GGA-PBE predicts that Al2Sc4InYN8 in Cm, monoclinic has a mean distance from the Sc site to its 4 nearest neighbours of 2.112 Å.
GGA-PBEsol predicts that ordered Sc0.5Al0.5N in C2/m, monoclinic has a mean distance from the Sc site to its 4 nearest neighbours of 2.116 Å.
r²SCAN predicts that ScGaIn2N4 in Pm, monoclinic has a mean distance from the Sc site to its 4 nearest neighbours of 2.119 Å.
GGA-PBEsol predicts that ScGa5N6 in Cm, monoclinic has a mean distance from the Sc site to its 4 nearest neighbours of 2.064 Å.